First-principles data

Within HSE06+D3, C6H4INO2 in P-1 (at a pressure of 1.5 GPa) is found to have an a-axis lattice constant of 3.964 Å, a lattice parameter b of 5.997 Å, a unit-cell edge length c of 14.15 Å, a D_calc of 2.599 g/cm³, an average nearest-neighbor distance ⟨d_NN⟩ of 1.221 Å and an average first-shell bond length around the I site of 2.086 Å. PtSn2VS8 in P-3m1 (spin polarisation off) was studied in r²SCAN+rVV10, where its a-axis lattice constant equals 3.539 Å, its unit-cell edge length c equals 22.92 Å, its D_calc equals 4.941 g/cm³ and its average nearest-neighbor distance ⟨d_NN⟩ equals 2.473 Å. Nb5TaP6 in Amm2 (-1% equibiaxial strain in (100)) was studied in r2SCAN, where its a-axis lattice constant equals 6.690 Å, its lattice parameter b equals 3.295 Å, its unit-cell edge length c equals 17.14 Å, its D_calc equals 7.307 g/cm³, its average nearest-neighbor distance ⟨d_NN⟩ equals 2.533 Å and its shortest Nb–X distance (X in the first shell) equals 2.533 Å. Within PBEsol, Hg2PbBi5 in Cm (+1.6% biaxial strain in the (010) plane) is found to have an a-axis lattice constant of 9.867 Å, a lattice parameter b of 8.687 Å, a unit-cell edge length c of 7.017 Å, a D_calc of 11.65 g/cm³, an average nearest-neighbor distance ⟨d_NN⟩ of 3.124 Å and a shortest Hg–X distance (X in the first shell) of 3.050 Å. Within r2SCAN, Mo2TiHfO10 in P-1 (+2.4% uniaxial deformation along [001]) is found to have an a-axis lattice constant of 5.587 Å, a lattice parameter b of 5.757 Å, a unit-cell edge length c of 7.711 Å, a D_calc of 4.432 g/cm³, an average nearest-neighbor distance ⟨d_NN⟩ of 1.805 Å and a shortest Hf–X distance (X in the first shell) of 2.044 Å. Within r2SCAN, Al7Sb5As2 in R3m (+2% biaxial strain in the (0001) plane) is found to have an a-axis lattice constant of 4.358 Å, a unit-cell edge length c of 72.59 Å, a D_calc of 3.954 g/cm³, an average nearest-neighbor distance ⟨d_NN⟩ of 2.609 Å, a shortest Sb–X distance (X in the first shell) of 2.671 Å and a maximum distance from Sb to its first-shell neighbors of 2.675 Å. Within PBEsol, PtNi6Au in P4/mmm (-1.5% biaxial strain in the (001) plane) is found to have an a-axis lattice constant of 3.566 Å, a unit-cell edge length c of 7.364 Å, a D_calc of 13.20 g/cm³, an average nearest-neighbor distance ⟨d_NN⟩ of 2.522 Å, a shortest Ni–X distance (X in the first shell) of 2.522 Å and a maximum distance from Ni to its first-shell neighbors of 2.591 Å. Within HSE06, BiAgOSe in P4/nmm is found to have an a-axis lattice constant of 3.995 Å, a unit-cell edge length c of 9.499 Å, a D_calc of 9.021 g/cm³ and an average nearest-neighbor distance ⟨d_NN⟩ of 2.554 Å. MnFe11Pt4Pd2Ni2 in I4mm was studied in PBEsol, where its a-axis lattice constant equals 3.777 Å, its unit-cell edge length c equals 34.77 Å, its D_calc equals 11.92 g/cm³ and its average nearest-neighbor distance ⟨d_NN⟩ equals 2.522 Å. Within HSE06, Cd5S3Te2 in Imm2 (+1.5% equibiaxial strain in (010)) is found to have an a-axis lattice constant of 4.413 Å, a lattice parameter b of 21.60 Å, a unit-cell edge length c of 6.199 Å, a D_calc of 5.133 g/cm³, an average nearest-neighbor distance ⟨d_NN⟩ of 2.616 Å and a shortest Cd–X distance (X in the first shell) of 2.548 Å. Within HSE06, half-Heusler TiNiGe in F-43m (+2.4% uniaxial strain along [111]) is found to have an a-axis lattice constant of 5.629 Å, a D_calc of 6.675 g/cm³, an average nearest-neighbor distance ⟨d_NN⟩ of 2.425 Å, a shortest Ni–X distance (X in the first shell) of 2.424 Å, a maximum distance from Ni to its first-shell neighbors of 2.479 Å and a mean strain normal to the load axis of -0.534 %. Experiment gives unstrained TiNiGe (NiTiSi type, Pnma) a density of 7.11 g/cm³ (293 K, X-ray density, X-ray diffraction). CuNi4Sc in F-43m was studied in PBEsol, where its a-axis lattice constant equals 6.621 Å, its D_calc equals 7.855 g/cm³ and its average nearest-neighbor distance ⟨d_NN⟩ equals 2.468 Å. Within r2SCAN, ZnHg2SeTe2 in P3m1 is found to have an a-axis lattice constant of 4.437 Å, a unit-cell edge length c of 10.98 Å, a D_calc of 7.102 g/cm³ and an average nearest-neighbor distance ⟨d_NN⟩ of 2.696 Å. CoHf6Se2 in P-62m was studied in r2SCAN, where its a-axis lattice constant equals 7.438 Å, its unit-cell edge length c equals 3.494 Å, its D_calc equals 12.78 g/cm³, its average nearest-neighbor distance ⟨d_NN⟩ equals 2.702 Å, its shortest Co–X distance (X in the first shell) equals 2.521 Å and its maximum distance from Co to its first-shell neighbors equals 2.521 Å. CO2 in P42/mnm (at a pressure of 6 GPa) was studied in r²SCAN+rVV10, where its a-axis lattice constant equals 3.812 Å, its unit-cell edge length c equals 4.373 Å, its D_calc equals 2.301 g/cm³, its average nearest-neighbor distance ⟨d_NN⟩ equals 1.158 Å, its shortest C–X distance (X in the first shell) equals 1.158 Å and its maximum distance from C to its first-shell neighbors equals 1.158 Å. When CO2 (solid, Pa-3) at ambient pressure is measured, the density is 1.565 g/cm³ (193 K). Sc2LuLa3O9 in P3m1 (-1% equibiaxial strain in (0001)) was studied in HSE06, where its a-axis lattice constant equals 3.677 Å, its unit-cell edge length c equals 17.79 Å, its D_calc equals 6.581 g/cm³, its average nearest-neighbor distance ⟨d_NN⟩ equals 2.249 Å, its shortest Sc–X distance (X in the first shell) equals 2.020 Å and its maximum distance from Sc to its first-shell neighbors equals 2.484 Å.